r2SCAN+U predicts that MnRuO4 in P21/c has a net spin moment of 0.00 Bohr magnetons per atom.

r2SCAN predicts that HfMo₂O₅ in C2/c, monoclinic has an E_f of -2.52 eV/atom.

r2SCAN+rVV10 gives Cu₄CrSe₅ in P3m1, trigonal (remark: the magnetic order is undecided) a maximum atomic magnetic moment μ_max of 3.02 Bohr magnetons, a magnetization of 0.00 T, a magnitude of the spin polarization at the Fermi level of 0.00 % and a magnetic energy difference ΔE = E_other − EFM (lowest-energy other order) of -1 meV per magnetic atom.

DD-RSH-CAM with spin-orbit coupling predicts that Li4PbO4 in Cmcm has a calculated band gap of 4.65 eV.

r2SCAN gives the (011̄5) face of NaFe₄N₄ in R3̄m, rhombohedral a surface energy σ of 1.17 J/m2.

r2SCAN gives ZrCuIn in F4̄3m, cubic a shear modulus μ of 64 GPa and a Young modulus of 160 GPa.

r2SCAN predicts that alpha-AlF3 in R-3c has a shear modulus μ of 70 GPa and a Young modulus of 140 GPa.

r2SCAN gives LiTlCd₂FeS₄ in P3m1, trigonal a net spin moment of 0.00 Bohr magnetons per atom.

r2SCAN predicts that Nb₃N₄ in P3̄, trigonal has a net spin moment of 0.00 Bohr magnetons per atom.

r2SCAN predicts that Cd₃Sn in Pm3̄m, cubic has a net spin moment of 0.00 Bohr magnetons per atom.

r2SCAN gives Mn3CrO6 in Ia-3 an E_f of -2.19 eV/atom.

r2SCAN+DMFT at 600 K with a fixed double counting, paramagnetic gives VGa in P4/mmm, tetragonal (double counting: fixed, bands: r2scan, kelvin: 600) a band gap of the paramagnetic state from DMFT of 0.0 eV, a mass renormalisation factor within DMFT of 1.31, a Sommerfeld parameter γ per f.u. in dynamical mean-field theory (DMFT) of 4.3 mJ/(mol K²), a largest long-lived local moment along one axis in paramagnetic DMFT of 0.21 Bohr magnetons and a largest DMFT instantaneous local moment m_inst along the spin quantisation axis of 1.77 Bohr magnetons. In the lab, VGa (phase not stated) shows a band gap of 0 eV (a metal, no gap).